First-principles data

Compound	Method	Remark	Diffusion barrier of the Ru interstitial or interstitialcy along [1-30] [eV]
diffusion of Ru along the fcc Cu Σ5 (310)[001] symmetric tilt GB	r2SCAN	this method missed its lab check; may depend on the cell's width	1.49